Simulation summary

| crystal | space group | system | theory | calculated band gap [eV] | experimental value |
|---|---|---|---|---|---|
| Bi2S3 (bismuth sulphide) | R-3m | on the lattice of Bi2Se3 | PBE0 | 1.94 | unstrained Bi2S3 (Pnma): band gap = 1.3 eV (298 K) |
| SnGeSeTe | Pm | -0.8% uniaxial strain along [010] | HSE06@PBE | 0.62 | - |
| PbSi5C5Sn | P3m1 | at 1 GPa | vdW-DF-C09 | 0.00 | - |
| VMoSSeTe2 | P3m1 | at 1 GPa | PBE+D3(BJ) | 0.00 | - |